{"compound": "B4Co5Ho2", "space_group": "C2/m", "method": "GGA-PBE", "formation energy [eV per atom]": -0.4}
{"compound": "Fe2GaSi", "space_group": "P-6m2", "method": "GGA-PBEsol", "formation energy [eV per atom]": -0.3}
{"compound": "As3K5Sr2", "space_group": "I4/mmm", "method": "GGA-PBE", "formation energy [eV per atom]": -0.6}
{"compound": "I2LuO2Sc", "space_group": "P4mm", "method": "DFT-LDA", "remark": "doubtful: it includes the strain energy of another functional's geometry", "formation energy [eV per atom]": -3.0}
{"compound": "Ti2TaWN4", "space_group": "P3m1", "method": "MACE-MPA-0 (machine-learned potential)", "formation energy [eV per atom]": -1.1}
{"compound": "CaZn2Pb2", "space_group": "P4/nmm", "method": "PET-OMAD-S (machine-learned potential)", "formation energy [eV per atom]": -0.1}
{"compound": "Au2InPd3Sn2", "space_group": "Pmm2", "method": "GGA-PBEsol", "formation energy [eV per atom]": -0.3}
{"compound": "vacancy-ordered double perovskite rubidium hexachlorotitanate", "space_group": "Fm-3m", "method": "SCAN", "formation energy [eV per atom]": -2.1, "measured": "formation enthalpy -1767 kJ/mol"}